In2Ga2AlP5 (R3m), -2.4% biaxial strain in the (0001) plane | PET-OMat-S (machine-learned potential) | V/N 22.2 A^3/atom